Simulation summary

With r²SCAN+rVV10, we obtain for RbTlO in C2/m a zz component of the O electric-field-gradient tensor in its principal axis system of -2.05 ×10²¹ V/m², an asymmetry parameter of the electric field gradient at O of 0.11, a magnitude of C_Q(O) of 1.27 MHz and a max. NQR freq. (O) of 0.380 MHz. With r²SCAN+rVV10, we obtain for Hg2CdF8 in P-1 a zz component of the Cd electric-field-gradient tensor in its principal axis system of 4.06 ×10²¹ V/m² and an asymmetry parameter of the electric field gradient at Cd of 0.95. With r²SCAN+rVV10, we obtain for C3H10Cl2N2Pt in Pbcm a zz component of the N electric-field-gradient tensor in its principal axis system of -2.54 ×10²¹ V/m², an asymmetry parameter of the electric field gradient at N of 0.90, a magnitude of C_Q(N) of 1.25 MHz, a max. NQR freq. (N) of 1.22 MHz, a zz component of the Cl electric-field-gradient tensor in its principal axis system of 16.2 ×10²¹ V/m² and an asymmetry parameter of the electric field gradient at Cl of 0.15. Calculations on Bi2Te3 (bismuth telluride) in P-3m1 with r²SCAN+rVV10 yield a zz component of the Bi electric-field-gradient tensor in its principal axis system of 1.99 ×10²¹ V/m², an asymmetry parameter of the electric field gradient at Bi of 0.00, a magnitude of C_Q(Bi) of 20.3 MHz and a max. NQR freq. (Bi) of 3.38 MHz. With r²SCAN+rVV10, we obtain for C16H12F4N2O3S in P-1 a zz component of the S electric-field-gradient tensor in its principal axis system of 15.6 ×10²¹ V/m², an asymmetry parameter of the electric field gradient at S of 0.46, a magnitude of C_Q(S) of 26.1 MHz and a max. NQR freq. (S) of 13.5 MHz. With DFT (r2SCAN), we obtain for BaAgZn intermetallic in P6_3/mmc a zz component of the Ba electric-field-gradient tensor in its principal axis system of -3.76 ×10²¹ V/m², an asymmetry parameter of the electric field gradient at Ba of 0.00, a magnitude of C_Q(Ba) of 21.5 MHz, a max. NQR freq. (Ba) of 10.7 MHz, a zz component of the Ag electric-field-gradient tensor in its principal axis system of 8.86 ×10²¹ V/m² and an asymmetry parameter of the electric field gradient at Ag of 0.00. Calculations on ruthenium aluminum germanide (Ru3AlGe2) in P4/mmm with DFT (r2SCAN) yield a zz component of the Al electric-field-gradient tensor in its principal axis system of 0.50 ×10²¹ V/m², an asymmetry parameter of the electric field gradient at Al of 0.00, a magnitude of C_Q(Al) of 1.79 MHz, a max. NQR freq. (Al) of 0.537 MHz, a zz component of the Ge electric-field-gradient tensor in its principal axis system of -0.77 ×10²¹ V/m² and an asymmetry parameter of the electric field gradient at Ge of 0.00. With r²SCAN+rVV10, we obtain for Ag2Se in P4/nmm a zz component of the Ag electric-field-gradient tensor in its principal axis system of -14.6 ×10²¹ V/m², an asymmetry parameter of the electric field gradient at Ag of 0.04, a zz component of the Se electric-field-gradient tensor in its principal axis system of 3.72 ×10²¹ V/m² and an asymmetry parameter of the electric field gradient at Se of 0.00. Calculations on Zr3SiC2 in P6_3/mmc with DFT (r2SCAN) yield a zz component of the Si electric-field-gradient tensor in its principal axis system of -8.45 ×10²¹ V/m², an asymmetry parameter of the electric field gradient at Si of 0.00, a zz component of the C electric-field-gradient tensor in its principal axis system of 0.27 ×10²¹ V/m² and an asymmetry parameter of the electric field gradient at C of 0.00. With r²SCAN+rVV10, we obtain for C7H17NaO10 in P2_1 a zz component of the Na electric-field-gradient tensor in its principal axis system of -0.60 ×10²¹ V/m², an asymmetry parameter of the electric field gradient at Na of 0.69, a magnitude of C_Q(Na) of 1.52 MHz and a max. NQR freq. (Na) of 0.819 MHz. With DFT (r2SCAN), we obtain for LaYSbO2 in I4mm a zz component of the Sb electric-field-gradient tensor in its principal axis system of -36.2 ×10²¹ V/m², an asymmetry parameter of the electric field gradient at Sb of 0.00, a magnitude of C_Q(Sb) of 476 MHz, a max. NQR freq. (Sb) of 143 MHz, a zz component of the O electric-field-gradient tensor in its principal axis system of -1.28 ×10²¹ V/m² and an asymmetry parameter of the electric field gradient at O of 0.41. Calculations on calcium iridium aluminum germanide (Ca2Ir4AlGe3) in P-4m2 with DFT (r2SCAN) yield a zz component of the Ca electric-field-gradient tensor in its principal axis system of 0.80 ×10²¹ V/m², an asymmetry parameter of the electric field gradient at Ca of 0.41, a magnitude of C_Q(Ca) of 0.794 MHz, a max. NQR freq. (Ca) of 0.167 MHz, a zz component of the Al electric-field-gradient tensor in its principal axis system of -0.85 ×10²¹ V/m² and an asymmetry parameter of the electric field gradient at Al of 0.00. Calculations on barium cerium nitride (BaCeN2) in P6_3/mmc with DFT (r2SCAN) yield a zz component of the N electric-field-gradient tensor in its principal axis system of 1.03 ×10²¹ V/m², an asymmetry parameter of the electric field gradient at N of 0.00, a magnitude of C_Q(N) of 0.510 MHz and a max. NQR freq. (N) of 0.382 MHz. Calculations on TiCo2 in P63/mmc with DFT (r2SCAN) yield a zz component of the Ti electric-field-gradient tensor in its principal axis system of 0.12 ×10²¹ V/m², an asymmetry parameter of the electric field gradient at Ti of 0.00, a magnitude of C_Q(Ti) of 0.723 MHz and a max. NQR freq. (Ti) of 0.155 MHz. Calculations on Ba2MgTeO6 in Fm-3m with DFT (r2SCAN) yield a zz component of the Ba electric-field-gradient tensor in its principal axis system of 0.00 ×10²¹ V/m², a zz component of the Mg electric-field-gradient tensor in its principal axis system of 0.00 ×10²¹ V/m², a zz component of the Te electric-field-gradient tensor in its principal axis system of 0.00 ×10²¹ V/m², a zz component of the O electric-field-gradient tensor in its principal axis system of 11.5 ×10²¹ V/m², an asymmetry parameter of the electric field gradient at O of 0.00 and a magnitude of C_Q(O) of 7.13 MHz. With r²SCAN+rVV10, we obtain for AgRbB2Cl8 in R-3 a zz component of the Rb electric-field-gradient tensor in its principal axis system of -0.111 ×10²¹ V/m², an asymmetry parameter of the electric field gradient at Rb of 0.00, a magnitude of C_Q(Rb) of 0.359 MHz, a max. NQR freq. (Rb) of 0.179 MHz, a zz component of the Ag electric-field-gradient tensor in its principal axis system of -1.17 ×10²¹ V/m² and an asymmetry parameter of the electric field gradient at Ag of 0.00. With r²SCAN+rVV10, we obtain for C12H30IN6NaO6 in R-3 a zz component of the Na electric-field-gradient tensor in its principal axis system of -0.90 ×10²¹ V/m², an asymmetry parameter of the electric field gradient at Na of 0.00, a magnitude of C_Q(Na) of 2.26 MHz, a max. NQR freq. (Na) of 1.13 MHz, a zz component of the O electric-field-gradient tensor in its principal axis system of 15.5 ×10²¹ V/m² and an asymmetry parameter of the electric field gradient at O of 0.91. With DFT (r2SCAN), we obtain for HfTiFe2 in P4/mmm a zz component of the Hf electric-field-gradient tensor in its principal axis system of -1.51 ×10²¹ V/m², an asymmetry parameter of the electric field gradient at Hf of 0.00, a magnitude of C_Q(Hf) of 123 MHz, a max. NQR freq. (Hf) of 26.4 MHz, a zz component of the Ti electric-field-gradient tensor in its principal axis system of -0.10 ×10²¹ V/m² and an asymmetry parameter of the electric field gradient at Ti of 0.00. Calculations on MgAu2Zn intermetallic in P6_3/mmc with DFT (r2SCAN) yield a zz component of the Mg electric-field-gradient tensor in its principal axis system of -0.70 ×10²¹ V/m², an asymmetry parameter of the electric field gradient at Mg of 0.00, a magnitude of C_Q(Mg) of 3.36 MHz, a max. NQR freq. (Mg) of 1.01 MHz, a zz component of the Zn electric-field-gradient tensor in its principal axis system of 7.55 ×10²¹ V/m² and an asymmetry parameter of the electric field gradient at Zn of 0.00. With r²SCAN+U+rVV10, we obtain for thallium strontium titanium bromide (TlSrTiBr6) in Cc a zz component of the Tl electric-field-gradient tensor in its principal axis system of 8.30 ×10²¹ V/m², an asymmetry parameter of the electric field gradient at Tl of 0.15, a zz component of the Sr electric-field-gradient tensor in its principal axis system of 2.90 ×10²¹ V/m², an asymmetry parameter of the electric field gradient at Sr of 0.14, a magnitude of C_Q(Sr) of 21.4 MHz and a max. NQR freq. (Sr) of 3.56 MHz. With DFT (r2SCAN), we obtain for iron titanium nitride (FeTi5N6) in C2/m a zz component of the Fe electric-field-gradient tensor in its principal axis system of -2.04 ×10²¹ V/m² and an asymmetry parameter of the electric field gradient at Fe of 0.12. Calculations on tetragonal lead titanate in P4mm with DFT (r2SCAN) yield a zz component of the Pb electric-field-gradient tensor in its principal axis system of -8.74 ×10²¹ V/m², an asymmetry parameter of the electric field gradient at Pb of 0.00, a zz component of the Ti electric-field-gradient tensor in its principal axis system of 2.41 ×10²¹ V/m², an asymmetry parameter of the electric field gradient at Ti of 0.00, a magnitude of C_Q(Ti) of 14.4 MHz and a max. NQR freq. (Ti) of 3.08 MHz. With r²SCAN+rVV10, we obtain for C20H12FeN8Pt in P-1 a zz component of the Fe electric-field-gradient tensor in its principal axis system of -2.31 ×10²¹ V/m² and an asymmetry parameter of the electric field gradient at Fe of 0.23. With r²SCAN+rVV10, we obtain for C2H18CdN2O12S2 in P-1 a zz component of the N electric-field-gradient tensor in its principal axis system of 2.70 ×10²¹ V/m², an asymmetry parameter of the electric field gradient at N of 0.34, a magnitude of C_Q(N) of 1.33 MHz, a max. NQR freq. (N) of 1.11 MHz, a zz component of the Cd electric-field-gradient tensor in its principal axis system of 3.35 ×10²¹ V/m² and an asymmetry parameter of the electric field gradient at Cd of 0.95.